Calculated properties

| compound | symmetry | method | remark | ΔE_mix vs. C2 HfZrI₄Cl₂ and C2 HfZrBr₄Cl₂ [meV/atom] |
|---|---|---|---|---|
| ordered Hf₀.₅Zr₀.₅I₁.₅Br₀.₅Cl | P1 | MACE-MPA-0 (machine-learned potential) | doubtful: it includes the strain energy of another functional's geometry | -1.988 |